Computed values

rearranged form of amorphous SiO2 with OH, recoil ejection of O from the surface, kick along the outward normal to the O atom, which has 2 O-Si bonds to the surface and lies 1.59 Å below the highest atom, 1.45 nm² cell at 0 K, one trajectory after a recoil of 12.58 eV by r2SCAN molecular dynamics (remark: a learned potential made the glass) => magnetization integrated over the atomic spheres of the O at 56.79 fs 1.48 Bohr magnetons, magnetization integrated over the atomic spheres of the O at 68.79 fs 1.56 Bohr magnetons, magnetization integrated over the atomic spheres of the O at 82.29 fs 1.57 Bohr magnetons, magnetization integrated over the atomic spheres of the O at 94.29 fs 1.57 Bohr magnetons